Simulation summary

Compound	Space group	Method	Remark	Excess enthalpy over a mechanical mixture of F-43m BeTe and F-43m BeSe [meV/atom]
Be2TeSe	P-4m2	PW91	doubtful: it includes the strain energy of another functional's geometry	38.63